Calculated properties

crystal & space group & functional & remark & heat of formation [eV/atom] \\
\hline
ordered Sc0.25Al0.75N & Pm & LDA & doubtful: it includes the strain energy of another functional's geometry & -1.70 \\